First-principles data

Calculations on the (100) surface of BaMg2Sn2 (P4/nmm) (4.9 Å film) with r2SCAN+rVV10 (remark: doubtful) yield an electronic DOS in a window of about ±0.2 eV centered on the Fermi energy of 0.399 states/eV per atom.
Calculations on a neutral aluminum-on-lanthanum antisite (Al_La) in LaY₂AlC (lanthanum yttrium aluminum carbide) (No. 123) (40-atom cell) with r2SCAN+SOC yield an electronic DOS in a window of about ±0.4 eV centered on the Fermi energy of 0.442 states/eV per atom.
With B3PW91, we obtain for the neutral fluorine vacancy (V_F) in BrCsF₂Sn (No. 8) (35-atom cell) a calculated ε(lowest unoccupied) − ε(highest occupied) of 2.116 eV, a net spin magnetisation per cell of 1 μ_B and a maximum spin magnetic moment on a single atom of 0.347 μ_B.
Calculations on a (112̄0) slab of Ti₂VMoC₄ (titanium vanadium molybdenum carbide) (No. 160) (6.0 Å film) with r2SCAN+SOC yield a work function of 3.99 eV.